We ran r2SCAN+rVV10 on Fe3MnNi12 (P4/mmm) and found that its enthalpy of formation is -0.16 eV atom⁻¹.

We ran LDA on Sr3Mg2Sb4 (C2/m) (remark: doubtful: it includes the strain energy of another functional's geometry) and found that its enthalpy of formation is -0.89 eV atom⁻¹.

We ran HSE06 on Pb3SiO (Pm-3m) and found that its enthalpy of formation is 0.05 eV atom⁻¹.

When Sc6Sn2S (P-3m1) is calculated with SevenNet-0 (machine-learned potential), the enthalpy of formation is -0.81 eV atom⁻¹.

We ran PET-MAD-S 1.6 (machine-learned potential) on TaIrP (Pnma) and found that its enthalpy of formation is -0.77 eV atom⁻¹.

When In2SnSe (Pmn21) is calculated with AM05 (remark: doubtful: it includes the strain energy of another functional's geometry), the enthalpy of formation is -0.18 eV atom⁻¹.

As measured, Hg2NBr (phase not stated) has a formation enthalpy of 15 kcal/mol. We ran r²SCAN on hexagonal bromide of Millon's base and found that its enthalpy of formation is 0.08 eV atom⁻¹.

When BaZrHf2O7 (C2) is calculated with SCAN+rVV10, the enthalpy of formation is -3.70 eV atom⁻¹.

When CsCdInCl6 (P312) is calculated with PET-MAD-S 1.6+D3(BJ) (machine-learned potential), the enthalpy of formation is -1.67 eV atom⁻¹.

When Fe2PtAlC (P4/mmm) is calculated with HSE06 (remark: doubtful), the enthalpy of formation is -0.04 eV atom⁻¹.

When NbPt4SSe9 (P3m1) is calculated with PET-OMat-S (machine-learned potential) (remark: doubtful: it includes the strain energy of another functional's geometry), the enthalpy of formation is -0.47 eV atom⁻¹.

When MgVSe2 (C2/m) is calculated with PBEsol, the enthalpy of formation is -0.81 eV atom⁻¹.

When In5AlN3As3 (P3m1) is calculated with SevenNet-0 (machine-learned potential), the enthalpy of formation is 0.12 eV atom⁻¹.

When NaLaSn2O6 (P4/mmm) is calculated with r2SCAN+rVV10, the enthalpy of formation is -2.46 eV atom⁻¹.

When BaSBr (Immm) is calculated with r2SCAN+D4 (remark: doubtful: it includes the strain energy of another functional's geometry), the enthalpy of formation is -2.21 eV atom⁻¹.

When MgNi8 (I4/mmm) (spins ferromagnetic) is calculated with r²SCAN (remark: doubtful: it includes the strain energy of another functional's geometry), the enthalpy of formation is 0.00 eV atom⁻¹.

We ran r²SCAN on bismuth tantalate (BiTaO4) (P2/c) and found that its enthalpy of formation is -2.43 eV atom⁻¹.

When ScAuPd4 (F-43m) is calculated with PET-OMat-S (machine-learned potential), the enthalpy of formation is -0.47 eV atom⁻¹.

We ran optPBE-vdW on Co3Ga2 (P4/mmm) and found that its enthalpy of formation is -0.16 eV atom⁻¹.

When LaMnRuP2 (F222) is calculated with r²SCAN (remark: doubtful: it includes the strain energy of another functional's geometry), the enthalpy of formation is -0.98 eV atom⁻¹.

We ran MACE-MPA-0 (machine-learned potential) on Pb3ZnSe3Te (Pm) and found that its enthalpy of formation is -0.44 eV atom⁻¹.

When Sc3CoCd (P63/mmc) is calculated with HSE06 (remark: doubtful: it includes the strain energy of another functional's geometry), the enthalpy of formation is -0.13 eV atom⁻¹.

When Zn4Pd6SnPb (C2/m) is calculated with PET-OMat-S (machine-learned potential), the enthalpy of formation is -0.42 eV atom⁻¹.

We ran HSE06 on YZn2Al (P63/mmc) and found that its enthalpy of formation is -0.39 eV atom⁻¹.

We ran PET-OMAD-S (machine-learned potential) on Mg2Pt4AlGa3 (C2/c) and found that its enthalpy of formation is -0.70 eV atom⁻¹.

When TiSn2TaO6 (Fm-3m) is calculated with r²SCAN, the enthalpy of formation is -2.27 eV atom⁻¹.

We ran MACE-MPA-0 (machine-learned potential) on SrCa2Te3 (C2/m) (chemically ordered, C2/m) and found that its enthalpy of formation is -1.70 eV atom⁻¹.

When Sr4Si3O10 (I4/mmm) is calculated with SevenNet-0 (machine-learned potential), the enthalpy of formation is -2.77 eV atom⁻¹.

When Cd3Be2Se5 (Imm2) is calculated with SevenNet-0+D3(BJ) (machine-learned potential), the enthalpy of formation is -0.60 eV atom⁻¹.

We ran r2SCAN-L on Au2WS4 (I-42m) (remark: doubtful: it includes the strain energy of another functional's geometry) and found that its enthalpy of formation is -0.27 eV atom⁻¹.

We ran BEEF-vdW on SbTaO4 (Cmc21) (remark: doubtful: it includes the strain energy of another functional's geometry) and found that its enthalpy of formation is -2.22 eV atom⁻¹.

We ran vdW-DF on Ga6AlSb3As4 (Imm2) (remark: doubtful: it includes the strain energy of another functional's geometry) and found that its enthalpy of formation is -0.25 eV atom⁻¹.